| Compound | Symmetry | Method | Bulk modulus [GPa] | expt. |
|---|---|---|---|---|
| selenium | Pm-3m | vdW-DF-cx | 74 | Se (P3121): bulk modulus 8.3 GPa (298 K) |
| SiGe | P3m1 | Tersoff (force field) | 86 | - |
| Zr3Si5C4Ge4 | Pm | PET-OMAD-S (machine-learned potential) | 121 | - |
| Cu3Au-type Pd3Mn | - | SevenNet-0 (machine-learned potential) | 92 | - |
| cesium rhenium sulfide CsReS4 | I41/amd | MACE-MPA-0+D3(BJ) (machine-learned potential) | 20 | - |
| Mn-Zn compound MnZn | Pm-3m | CHGNet 0.3.0 (machine-learned potential) | 37 | - |
| LiBrF6 | R-3 | PBEsol | 8 | - |
| Ta-Ru-Rh-Co compound TaRuRhCo | Pmmm | PET-OMat-S (machine-learned potential) | 245 | - |